Computed values

compound; space group; method; remark; result
low-temperature tetragonal (LTT) Nd2NiO4; -; r²SCAN+U; 4f moments left out; "volume dependence of the magnetic moment, ∂ln m/∂ln V 0.09; bulk modulus −V(∂P/∂V) 145 GPa"
La3Ni2Si4; C2/m; DFT-r2SCAN; -; "ε_2 at 3 eV excluding the intraband (Drude) term 11; ε_2 at 5 eV excluding the intraband (Drude) term 9.5"
Ni2Zn3Sn2; P63/mmc; DFT-r2SCAN; -; "Drude plasma frequency 5.72 eV; root-mean-square Fermi velocity 8.65 ×10⁵ m/s; electrical resistivity times electron MFP 13.3 ×10⁻¹⁶ Ω m²; plasma frequency along the direction where it is lowest 4.37 eV; ħω_p (max) 6.28 eV; figure of merit ρλ along the optimal transport axis 11.0 ×10⁻¹⁶ Ω m²"
RaSnTeO6; P312; DFT-r2SCAN; -; "radium electric field gradient (V_zz) -28.9 ×10²¹ V/m²; η_Q(Ra) 0.00; tin electric field gradient (V_zz) 4.87 ×10²¹ V/m²; η_Q(Sn) 0.00; tellurium electric field gradient (V_zz) 1.82 ×10²¹ V/m²; η_Q(Te) 0.00"
Cs2Sn2O3; Pnma; r²SCAN+rVV10; -; "elastic tensor component C11 17.4 GPa; elastic tensor component C12 3.9 GPa; elastic tensor component C13 7.3 GPa; elastic tensor component C22 78.9 GPa; elastic tensor component C23 15.6 GPa; elastic tensor component C33 34.7 GPa"
Rb2PtH6; Fm-3m; DFT-r2SCAN; -; "electron density-of-states effective mass 1.4 m_e; effective density of states in the conduction band at room temperature 4.3e+19 per cm³; splitting between the lowest and second-lowest conduction bands 2.40 eV; effective mass (holes) 9.1 m_e; hole DOS effective mass 25 m_e; N_V (300 K) 3.1e+21 per cm³"
C6H5Cl3Se; P-1; r²SCAN+rVV10; -; "elastic tensor component C45 -0.5 GPa; elastic tensor component C46 0.1 GPa; elastic tensor component C56 0.3 GPa"
CaMo3O(PO4)3; P21/m; DFT-HSE06; -; largest magnitude of the magnetisation integrated over one Mo-centred atomic sphere 1.70 Bohr magnetons
C4H6CuO6; P21/c; r²SCAN+rVV10; -; "d_NN(H–O) 1.01 angstrom; d_NN(H–C) 1.09 angstrom; d_NN(C–O) 1.25 angstrom; d_NN(Cu–O) 1.91 angstrom"
Sc5Si3; I4/mcm; DFT-r2SCAN; -; electronic DOS at the Fermi energy 0.89 per eV per atom
RbYPuBr6; P-31c; r²SCAN+U; -; E_form -2.05 eV/atom
BaAg2SiS4; I222; DFT-r2SCAN; -; "average partial charge on silver by Bader partitioning 0.39 e; average partial charge on barium by Bader partitioning 1.54 e; average partial charge on silicon by Bader partitioning 2.69 e; average partial charge on sulfur by Bader partitioning -1.25 e"
Fe4Ni5Rh4; I4/m; DFT-r2SCAN; -; net spin moment 1.51 μB/atom
ScMnNiP2; I-4m2; DFT-r2SCAN; With all its spins parallel, the crystal lies 7.8 meV per spin above this order in r2SCAN, which is far less than in the model. So its spins don't follow the model, and none of these values can be relied on; average manganese spin moment with its induced spin polarisation included 3.04 Bohr magnetons
SrRhZn3; P4/nmm; DFT-r2SCAN; -; "ε′(633 nm) -3.4; imaginary part of the relative permittivity at 633 nm 23"
Zr2Fe5AlB2; Pbam; DFT-r2SCAN; -; E_form -0.28 eV/atom
Ca3P3N7; P2/c; DFT-r2SCAN; -; "number of electrons in occupied 3p states per P atom 1.4; DOS-weighted average of E − E_VBM over occupied P 3p states -6.83 eV; number of electrons in occupied 2p states per N atom 4.5; DOS-weighted average of E − E_VBM over occupied N 2p states -3.25 eV"
RbHgRuBr6; P312; r²SCAN+rVV10; -; magnitude of the Ru spin magnetic moment with spin-orbit coupling 0.73 Bohr magnetons
WGa4; Im-3m; DFT-r2SCAN; -; "tungsten electric field gradient (V_zz) 0.00 ×10²¹ V/m²; gallium electric field gradient (V_zz) -22.2 ×10²¹ V/m²; η_Q(Ga) 0.00; magnitude of the Ga quadrupole coupling constant 91.8 MHz; maximum gallium nuclear quadrupole resonance (NQR) frequency 45.9 MHz"
Zr2PtGa2; C2/m; DFT-r2SCAN; -; "intensity reflection coefficient at 450 nm 44 %; intensity reflection coefficient at 550 nm 49 %; intensity reflection coefficient at 633 nm 51 %; intensity reflection coefficient at 650 nm 51 %"
KLiSb2Cl8; P-1; r²SCAN+rVV10; -; cell volume per atom 28.2 Å^3/atom
NH4VP2O7; P21/c; r²SCAN+U; -; "Pugh ratio (K/G) 1.42; longitudinal sound velocity 6.49 km s⁻¹; shear-wave speed c_s 3.91 km s⁻¹; Debye-averaged speed of sound 4.32 km s⁻¹; T_Debye 597 K; amorphous limit of the lattice thermal conductivity 1.7 W m-1 K-1"
Ca2Pd3AgAs4; P-4m2; DFT-r2SCAN; -; electronic DOS at the Fermi energy 0.27 per eV per atom
Rb3SmTm2Te6; C2/m; r²SCAN+rVV10; -; "d_NN(Tm–Te) 3.06 angstrom; d_NN(Sm–Te) 3.14 angstrom; d_NN(Rb–Te) 3.57 angstrom"
ScRu2Al2; P4/mbm; DFT-r2SCAN; -; "magnitude of the Ru quadrupole coupling constant 122 MHz; maximum ruthenium nuclear quadrupole resonance (NQR) frequency 36.7 MHz; aluminum electric field gradient (V_zz) -1.16 ×10²¹ V/m²; η_Q(Al) 0.58; magnitude of the Al quadrupole coupling constant 4.11 MHz; maximum aluminum nuclear quadrupole resonance (NQR) frequency 1.16 MHz"
RbZn2NpCl8; R-3; r²SCAN+rVV10; -; E_form -1.90 eV/atom
Sc2Pt3Si2; Pbam; DFT-r2SCAN; -; "ε_2 at 0.5 eV excluding the intraband (Drude) term 0.92; ε_2 at 0.75 eV excluding the intraband (Drude) term 1.3; ε_2 at 1 eV excluding the intraband (Drude) term 14; ε_2 at 1.25 eV excluding the intraband (Drude) term 23; ε_2 at 1.5 eV excluding the intraband (Drude) term 19; ε_2 at 2 eV excluding the intraband (Drude) term 27"
K2UPuS6; P21/c; r²SCAN+rVV10; -; "calculated minimum direct band gap 0.52 eV; calculated band-gap energy (incl. SOC) 0.48 eV"
LaMg2Au2Sn2; R-3m; DFT-r2SCAN; -; "ε_2 at 0.5 eV excluding the intraband (Drude) term 16; ε_2 at 0.75 eV excluding the intraband (Drude) term 13; ε_2 at 1 eV excluding the intraband (Drude) term 11; ε_2 at 1.25 eV excluding the intraband (Drude) term 14; ε_2 at 1.5 eV excluding the intraband (Drude) term 18; ε_2 at 2 eV excluding the intraband (Drude) term 22"
BaNi2As4; Fddd; DFT-r2SCAN; -; "ε_2 at 3 eV excluding the intraband (Drude) term 11; ε_2 at 5 eV excluding the intraband (Drude) term 8.1"
C12H10Br2N2; P21/c; DFT-HSE06; -; "calculated minimum direct band gap 3.86 eV; calculated band-gap energy (incl. SOC) 3.86 eV"
ZrIrZn; Cmcm; DFT-r2SCAN; metallic, and in good metals electrons carry most of the heat; "Pugh ratio (K/G) 2.36; longitudinal sound velocity 4.87 km s⁻¹; shear-wave speed c_s 2.53 km s⁻¹; Debye-averaged speed of sound 2.84 km s⁻¹; T_Debye 328 K; amorphous limit of the lattice thermal conductivity 0.84 W m-1 K-1"